DFT results

Within harmonic transition-state theory on RPBE//rev-vdW-DF2, the decomposition of surface-bound HCOOH to surface-bound COOH and H on Ru(0001) with 4.9 coadsorbed C2H5 per nm² (slab cell with a surface area of 1.02 nm²) (remark: the layer has a lower arrangement that the search missed; the search may have missed a lower arrangement of the layer; the barrier may be far too high, as the top wasn't joined to the reactant; any barrier to entering the layer is left out; no saddle, as the path falls straight to the products) is found to have a log₁₀ of the reaction probability per gas-surface collision at 300 °C, without blocking by the layer of -11.4.

Within harmonic transition-state theory on r²SCAN+rVV10//rev-vdW-DF2, the decomposition of surface-bound HCOOH to surface-bound COOH and H on Ir(111) with 7.8 coadsorbed CO per nm² (slab cell with a surface area of 1.03 nm²) (remark: the same calculation in rev-vdW-DF2 missed its lab check on clean surfaces' barriers; the layer rearranges into a higher form than its reference, and a lower one may exist; any barrier to entering the layer is left out; the saddle is mainly another motion than the bond's breaking) is found to have a log₁₀ of the reaction probability per gas-surface collision at 300 °C, without blocking by the layer of -4.3.

Within harmonic transition-state theory on optB88-vdW//rev-vdW-DF2, CH3CH2I(ad) → CH3CHI(ad) + H(ad) on Cp/Mo(110) (Cp precoverage 2.3 × 10¹⁴ cm⁻²) (slab cell with a surface area of 1.75 nm²) (remark: the same calculation in rev-vdW-DF2 missed its lab check on clean surfaces' barriers; any barrier to entering the layer is left out; only an estimate, as no saddle converged; may be too fast, as any rise to the separated fragments isn't counted; a reactant or product has no intact minimum; further bonds break past the saddle) is found to have a log₁₀ of the reaction probability per gas-surface collision at 300 °C, without blocking by the layer of 0.0.

Within harmonic transition-state theory on RPBE//rev-vdW-DF2, RhF6* → RhF5* + F* on Rh(111) precovered with 9.9 Si/nm² (slab cell with a surface area of 1.01 nm²) (remark: may be too fast, as any rise to the separated fragments isn't counted; further bonds break past the saddle) is found to have a log10 γ at 300 °C, γ = reaction probability per gas-surface collision of 0.0.